Computed values

Calculations on intermetallic YPdGa in Pnma with r2SCAN yield a r.m.s. amplitude of vibration of gallium parallel to the a axis at 298 K of 0.112 Å, an rms displacement of Ga along the b axis at 298 K of 0.088 Å and an rms thermal displacement of Ga atoms parallel to c at 298 K of 0.090 Å.
With r²SCAN with spin–orbit coupling, we obtain for CuAu-ordered InGaP2 in P-4m2 an intrinsic a-axis conductivity per unit relaxation time (σ_a/τ) at T = 900 K of 0.0014 ×10¹⁸ per Ω m s and an intrinsic c-axis conductivity normalised by the relaxation time τ at 900 K of 0.0012 ×10¹⁸ per Ω m s.
Calculations on conduction electrons in sodium dysprosium selenide (NaDySe2) in R-3m with HSE06 yield a Seebeck coefficient at 600 K and a carrier concentration of 1e+18 cm⁻³ of -610 μV/K, a Seebeck coefficient at 600 K and a carrier concentration of 1e+19 cm⁻³ of -413 μV/K, a Seebeck coefficient at 600 K and a carrier concentration of 1e+20 cm⁻³ of -222 μV/K and a Seebeck coefficient at 600 K and a carrier concentration of 1e+21 cm⁻³ of -76 μV/K.
With r²SCAN+U, we obtain for Li-aegirine (LiFeSi2O6) in C2/c an enthalpy of formation of -2.7 eV per atom.